Simulation summary

DFT-PBEsol predicts that monoclinic ThCN (space group C2/m, monoclinic) (-2% biaxial strain in the (100) plane) has an E(ε) − E(0) of 4.333 meV atom⁻¹ and a mean in-plane stress (negative in compression) of -2.139 GPa. PET-MAD-S 1.6+D3(BJ) (machine-learned potential) gives PHF2 (space group P212121) (-2% biaxial strain in the (001) plane) an E(ε) − E(0) of 0.881 meV atom⁻¹ and a mean in-plane stress (negative in compression) of -0.565 GPa. EAM (force field) gives tetragonal TiCoCu$_2$ (space group P4mm, tetragonal) (+1.5% biaxial strain in the (001) plane, other dimensions held) (remark: doubtful: it relaxed to a cell whose proportions differ from the given one's by over 8%) an E(ε) − E(0) of 4.010 meV atom⁻¹ and a mean in-plane stress (negative in compression) of 3.122 GPa. SevenNet-l3i5+D3(BJ) (machine-learned potential) gives trigonal Hf$_4$ZrSe$_{10}$ (space group P$\bar{3}$m1, trigonal) (-2.4% biaxial strain in the (0001) plane) an E(ε) − E(0) of 10.76 meV atom⁻¹ and a mean in-plane stress (negative in compression) of -3.005 GPa.